Formula; Case; Functional; Result
gaseous C4F10⁻; doublet, much stretched, anion of: decafluorobutane; ωB97X-D3(BJ); zero-point energy correction 1.369 eV
gaseous RhF(CO)2⁻; doublet, anion of: dicarbonylfluororhodium; ωB97X-D3(BJ); "zero-point energy correction 0.451 eV; lowest harmonic vibrational wavenumber 51 cm-1; highest vibrational frequency in the harmonic approximation 2017 cm-1"
gaseous CHFI2; name: fluorodiiodomethane; ωB97X-D3(BJ); "zero-point energy correction 0.540 eV; lowest harmonic vibrational wavenumber 120 cm-1; highest vibrational frequency in the harmonic approximation 3181 cm-1"
gaseous WCl4(OH); name: tetrachloro(hydroxo)tungsten; ωB97X-D3(BJ); "zero-point energy correction 0.515 eV; lowest harmonic vibrational wavenumber 70 cm-1; highest vibrational frequency in the harmonic approximation 3852 cm-1"
gaseous PO2I⁺; doublet, cation of: iododioxophosphorus; ωB97X-D3(BJ); zero-point energy correction 0.238 eV
gaseous SiF(NMe2)2; name: bis(dimethylamido)fluorosilicon; ωB97X-D3(BJ); zero-point energy correction 4.618 eV
gaseous InH(OH2)⁺; doublet, cation of: aquahydridoindium; ωB97X-D3(BJ); "zero-point energy correction 0.775 eV; lowest harmonic vibrational wavenumber 227 cm-1; highest vibrational frequency in the harmonic approximation 3875 cm-1"
gaseous TaCl2I⁺; doublet, cation of: dichloroiodotantalum; ωB97X-D3(BJ); zero-point energy correction 0.088 eV
gaseous RuO2⁻; doublet, anion of: ruthenium dioxide; ωB97X-D3(BJ); zero-point energy correction 0.128 eV
gaseous GeCl3(NC4H8)⁺; doublet, cation of: trichloro(pyrrolidino)germane; ωB97X-D3(BJ); zero-point energy correction 3.360 eV
gaseous Si(NMe2); name: (dimethylamido)silicon; ωB97X-D3(BJ); zero-point energy correction 2.264 eV
gaseous SiMe2(CF3)⁻; singlet, anion of: dimethyl(trifluoromethyl)silicon; ωB97X-D3(BJ); zero-point energy correction 2.354 eV